{"compound": "Pt4S3Se5", "system": "sheet", "method": "BEEF-vdW", "remark": "doubtful", "electron affinity [eV]": 4.43}